Computed values

We ran r²SCAN on KPdHfF$_7$ (No. 52) and found that its calculated minimum direct band gap is 2.27 eV and its calculated E$_{gap}$ with SO coupling is 2.21 eV.